First-principles data

## BaMnF4 (Cmc21)
BEEF-vdW, Reuss's bound, as under hydrostatic pressure results
bulk modulus B: 47 GPa

## SrCd2Sb2 (P-3m1)
PBE+D3 results
ΔEf: -0.49 eV atom⁻¹

## CsO₈Te₃Y (R3̄)
r2SCAN+rVV10, corrected for spin-orbit coupling results
computed band gap Eg: 3.78 eV

## B₃Cd₄GdO₁₀ (Cm)
RPBE results
lattice constant a: 8.157 angstrom
length of lattice vector b: 16.250 angstrom
unit cell dimension c: 3.591 angstrom
angle β between lattice vectors a and c: 101.05 °

## CsCl-type IrY
rVV10 results
magnetic moment per atom: 0.00 μ_B/atom

## AsK₃S₁₁Ta₂ (Cc)
r2SCANh results
lattice constant a: 14.411 angstrom
length of lattice vector b: 12.697 angstrom
unit cell dimension c: 9.612 angstrom
angle β between lattice vectors a and c: 99.73 °

## magnetite (triiron tetraoxide) (Fd3̄m)
rVV10 results
G (polycrystalline average): 53.2 GPa
isotropic Young's modulus: 144 GPa
isotropic Poisson's ratio: 0.359
elastic stiffness coefficient c11: 231 GPa
elastic stiffness coefficient c12: 140 GPa
elastic stiffness coefficient c13: 140 GPa
experiment: shear modulus 60.3 GPa (magnetite, inverse spinel, single crystal, VRH average from single-crystal constants, GHz ultrasonic interferometry), Young's modulus 219 GPa (magnetite, mineral average), Poisson's ratio 0.263 (cubic, 293 K, polycrystal average from single-crystal data), C11 273 GPa (magnetite, single crystal, 298 K), C12 106 GPa (magnetite, single crystal, 298 K)

## NaOsO3 (Pnma)
MS2 results
remark: in its own antiferromagnetic order
magnetic moment per atom: 0.00 μ_B/atom

## rubidium tetrachlorocuprate(II) (Rb₂CuCl₄) (Cmce)
revPBE+D3 results
ΔEf: -1.47 eV atom⁻¹

## titanium(II) bromide (TiBr₂) (P3̄m1)
PBEsol results
remark: it relaxed far from the starting structure
lattice constant a: 3.415 angstrom
unit cell dimension c: 6.948 angstrom
experiment: a = 3.629, c = 6.492 Å (CdI2 type)

## double perovskite cesium sodium iron chloride
revTPSS results
remark: in its own antiferromagnetic order
magnetic moment per atom: 0.00 μ_B/atom

## indium trifluoride (InF₃) (R3̄c)
r²SCAN results
atomization energy per atom: 4.06 eV atom⁻¹
experiment: cohesive energy 4.31 eV per atom (heats of formation)